Within r2SCAN+rVV10//rev-vdW-DF2, the reaction N2O* → N2* + O* on Ir(111) precovered with 1.9 hfac per nm² (1.61 nm² cell, hfac: hexafluoroacetylacetonate) (remark: the same calculation in rev-vdW-DF2 missed its lab check on clean surfaces' barriers; the clean surface's cell may differ in width) is found to have a transition-state energy relative to that on the clean surface, both referenced to the gas phase of 0.13 eV.